DFT results

crystal & symmetry & theory & result & measured \\
\hline
K$_{2}$ZnGeTe$_{4}$ & I$\bar{4}$2m & HSE & calculated least direct gap 1.29 eV; calculated band gap with spin-orbit coupling 0.87 eV; calculated least direct gap with spin-orbit coupling 1.29 eV & - \\
La2CuSnO6 & P21/m & r2SCAN+U & calculated least direct gap 1.78 eV; calculated band gap with spin-orbit coupling 1.75 eV & - \\
Ba$_{2}$LaPaAs$_{4}$ & P2/m & HSE & calculated least direct gap 0.60 eV; calculated band gap with spin-orbit coupling 0.44 eV; calculated least direct gap with spin-orbit coupling 0.50 eV & - \\
La2Mo2O7 & Pnnm & HSE & calculated least direct gap 1.13 eV & - \\
CsVO$_{3}$ & Pbcm & HSE & calculated least direct gap 4.75 eV; calculated band gap with spin-orbit coupling 4.70 eV & optical gap 3.4 eV (approximate absorption edge) \\
Ba$_{8}$In$_{6}$O$_{17}$ & C2/m & HSE & calculated least direct gap 1.67 eV; calculated band gap with spin-orbit coupling 1.66 eV & - \\
Rb$_{3}$Cd$_{2}$MnBr$_{9}$ & P$\bar{3}$m1 & HSE & calculated least direct gap 2.41 eV & - \\
CaMg$_{2}$Rh$_{3}$O$_{8}$ & R3m & HSE & calculated least direct gap 0.11 eV & - \\